Simulation summary

[RPBE//r²SCAN+rVV10] H-terminated Si0.5Ge0.5(100)-(2×1) with one H per dimer atom, etch step (*Ge)(*GeH)(*Si)SiF + HF(g) → (*Ge)(*GeH)SiF2 + *SiH (HF breaking the Si-Si back bond), reactant geometry at Si: r(Si–F) = 1.61, r(Si–Si) = 2.36, r(Si–Ge) = 2.40 and 2.46 Å, scissile bond 2.36 Å, A_cell = 1.22 nm² (remark: not checked against measurements; one random arrangement of the alloy): adsorption energy before reaction (negative if bound) = -0.06 eV, reaction energy (from the separated reactants to the product) = -0.49 eV